CsAsOF4 [P21/c] / r2SCAN+rVV10 / volumetric mass density: 4.42 g/cc / energy relative to competing phases: -19 meV per atom / cohesive energy: 3.96 eV atom⁻¹
BiRa3O [Pm-3m] / Eliashberg theory (on r2SCAN's linear response, with PBEsol's spin-orbit correction) / λ⟨ω²⟩ (r2SCAN, with any SOC correction): 52 meV² / logarithmic average phonon frequency ω_log in r2SCAN, including any spin-orbit correction: 7.0 meV
In2AlN3 [Cmc21], gap: G0W0, wavelength: 589, thickness: 500 / r2SCAN with independent particles and G0W0's gap / difference in optical absorption threshold between polarizations: 0.04 eV / absorption coefficient at 589 nm: 0.00 per μm / maximum theoretical power conversion efficiency (PCE) of a solar absorber layer 500 nm thick: 16.7 % / ε∞ (IPA): 5.40
NiBe2 [Fddd] / DFT-r2SCAN / cell volume per atom: 8 Å³ per atom
Cd2AuAg [Fm-3m] / G₀W₀@r2SCAN / G0W0 electron lifetime at 2 eV: 29.0 fs / electron inelastic mean free path λ at 2 eV in the G0W0 approximation: 35.6 nm / electron inelastic mean free path λ at 5 eV in the G0W0 approximation: 5.9 nm / quasihole lifetime at 2 eV from one-shot GW: 14.0 fs / G0W0 hole inelastic mean free path at 2 eV: 16.5 nm
Fe5Al6 [I4/mmm], (001) surface / DFT-r2SCAN / surface energy per unit area: 1.5 J/m²
SrHfSiO5 [C2/c] / r2SCAN+rVV10 / volumetric mass density: 5.88 g/cc / energy relative to competing phases: 9 meV per atom / cohesive energy: 6.97 eV atom⁻¹
Sn4Pd2Pr [Pnma] / r2SCAN+rVV10, with independent particles / imaginary refractive index k of the film at 365 nm: 3.05 / film RI at 365 nm: 2.03